First-principles data

When a slab model of the (001) surface of common salt (thickness ≈ 14 Å, K substituted for the outermost Na) is calculated with DFT-PBEsol, the calculated smallest direct gap is 4.751 eV.

We ran DFT (LDA) on an In substitutional on Si in zinc blende SiGe (F$\bar{4}$3m) (1/27 substitution) (remark: doubtful) and found that its net spin moment of the cell is 0.234 μB and its largest spin moment on one atom is 0.018 μB.

We ran DFT-r2SCAN on HfTa$_{2}$Si$_{6}$ (001) (C222) (19.9 Å thick film) and found that its work function is 4.1 eV.

We ran DFT-PBEsol on KSrCO$_{3}$F (P$\bar{6}$m2) and found that its energy of formation is -2.5 eV per atom.

We ran optB86b-vdW on Sn$_{2}$GeSi (R3m) (remark: doubtful: it includes the strain energy of another functional's geometry) and found that its energy of formation is 0.1 eV per atom.

When a neutral vacancy on the O sublattice (next to 2 Hf and 1 V) in Hf$_{2}$TiVO$_{8}$ (P1) (pure-element reservoirs, 36-atom supercell) is calculated with DFT-PBEsol (remark: doubtful: it relaxed to a cell whose proportions differ from the given one's by over 8%), the defect formation energy is 5.6 eV.

When a Fe substitutional on Al in Ti$_{4}$CdAlC$_{2}$ (P$\bar{6}$m2) (1/4 substitution) is calculated with DFT-PBEsol (remark: doubtful: it includes the strain energy of another functional's geometry), the substitution energy is 2.1 eV.

We ran DFT (LDA) on a 2D form of Bi$_{2}$Sb$_{2}$Se$_{3}$Te$_{3}$ (Cm) (1L nanosheet) (remark: doubtful) and found that its electron affinity is 4.8 eV.

When RhCuAl4 (I422) is calculated with PET-OMAD-S (machine-learned potential), the lowest optical phonon at the zone centre (negative if imaginary) is 130.4 cm⁻¹.

We ran EAM (force field) on NiCuAl (010) (Cm) (5.5 Å thick film) and found that its surface energy is 1.6 J/m².

We ran DFT (LDA) on a neutral vacancy on the P sublattice in In$_{2}$PAs (R3m) (pure-element reservoirs, 28-atom supercell) (remark: doubtful: it includes the strain energy of another functional's geometry) and found that its defect formation energy is 2.9 eV.

We ran DFT (LDA) on gallium mononitride (10$\bar{1}$0) (8.4 Å thick film) and found that its calculated band gap is 1.4 eV. In experiments on bulk GaN (wurtzite, P63mc), the band gap is 3.4 eV (at Γ).

When a 2D form of yttrium trichloride (C2/m) (2-layer stack) is calculated with r2SCAN+D3(BJ), the ionization potential is 8.7 eV.

We ran DFT-HSE06 on a slab model of the (311) surface of strontium (ca. 8 Å thick) (remark: doubtful: this k-mesh is coarse for a metal) and found that its work function is 2.5 eV.

When a neutral vacancy on the Mg sublattice in Mg$_{2}$Cd$_{3}$O$_{5}$ (C2/m) (pure-element reservoirs, 30-atom supercell) is calculated with MACE-MPA-0 (machine-learned potential), the defect formation energy is 5.9 eV.

When MoSi2-type Ti$_{2}$Zn (I4/mmm) is calculated with DFT (LDA), the density of states within about 0.2 eV of the Fermi level is 1.008 states/eV per atom and the mean Fermi velocity is 2.726 10⁵ m/s.

When a Ga substitutional on Si in Mg$_{2}$TiSiO$_{6}$ (R3) (1/4 substitution) is calculated with DFT-PBE, the net spin moment of the cell is 1 μB and the largest spin moment on one atom is 0.097 μB.

When Sc$_{2}$TaNbO$_{8}$ (P2) is calculated with RPBE, the hole mass (harmonic mean over directions) is 2.622 m_e and the energy of mixing from ScTaO4 and ScNbO4 in the P2/c structure is -0.091 meV/atom.

We ran DFT-PBE on LaZn$_{2}$Pt$_{3}$ (Cmmm) (remark: doubtful: it includes the strain energy of another functional's geometry) and found that its energy of formation is -0.8 eV per atom.

We ran DFT-r2SCAN on Sr substituting for K in K2CaC2O6 (R-3m) (1 in 8) and found that its substitution energy is 1.1 eV.

We ran DFT-PBE on a sheet of SnPbPt2S3Se5 (remark: doubtful) and found that its electron affinity is 5.2 eV.

We ran PBE+D3(BJ) on a 2D form of PtSeTe (P3m1) (3-layer stack) and found that its cleavage energy is 0.9 J/m².

We ran DFT (LDA) on NaCl-type stannous telluride (110) (6.8 Å thick film) (remark: doubtful: it includes the strain energy of another functional's geometry) and found that its surface energy is 0.6 J/m².

We ran DFT-PBE on a slab model of the (001) surface of Ag$_{2}$In$_{5}$ (film thickness ~7 Å, {210}-oriented with respect to the parent cubic axes, Au in place of the outermost In) (remark: doubtful) and found that its density of states within about 0.2 eV of the Fermi level is 0.354 states/eV per atom.